Simulation summary

We ran r²SCAN on Pd₂PtAu (P4/mmm, #123) and found that its Ranganathan–Ostoja-Starzewski anisotropy index is 0.69.
We ran r²SCAN on HfNbV4 (F-43m) and found that its Ranganathan–Ostoja-Starzewski anisotropy index is 0.06.
We ran r²SCAN on Ba₂Zn₃Ga (Cm, #8) and found that its Ranganathan–Ostoja-Starzewski anisotropy index is 2.0.
We ran r²SCAN on Pd₅Pt₄Ag (P4/mmm, #123) and found that its Ranganathan–Ostoja-Starzewski anisotropy index is 1.2.
When Ca₃Mg₇Al₂ (R-3m, #166) is calculated with r²SCAN, the Ranganathan–Ostoja-Starzewski anisotropy index is 1.8.
When Ta₃V₇Si₆ (P-62m, #189) is calculated with r²SCAN, the Ranganathan–Ostoja-Starzewski anisotropy index is 0.11.
When YNi₄Cu (Cmmm, #65) is calculated with r²SCAN, the Ranganathan–Ostoja-Starzewski anisotropy index is 0.13.
We ran r²SCAN on SrNiAuGa₂ (P4/nmm, #129) and found that its Ranganathan–Ostoja-Starzewski anisotropy index is 0.54.
When CuP₂S₆ (C2/c, #15) is calculated with r²SCAN, the Ranganathan–Ostoja-Starzewski anisotropy index is 3.5.
When Fe₂MnGe (F-43m, #216) is calculated with r²SCAN, the Ranganathan–Ostoja-Starzewski anisotropy index is 33.
When Ba₂CaAu₃Sn₄ (P-4m2, #115) is calculated with r²SCAN, the Ranganathan–Ostoja-Starzewski anisotropy index is 0.10.
We ran r²SCAN on Ti₄Mn₂Ga₅ (P2/m, #10) and found that its Ranganathan–Ostoja-Starzewski anisotropy index is 0.84.